Calculated properties

| crystal | space group | functional | remark | result |
|---|---|---|---|---|
| In3GaN3Sb | Pmm2 | optB88-vdW | doubtful: it includes the strain energy of another functional's geometry | formation energy from the elements 0.08 eV per atom |
| Ag2 Ba1 S2 Se2 Si1 | Fmm2 | MS1 | - | harmonic average of the effective mass of holes over crystal directions 0.517 m_e |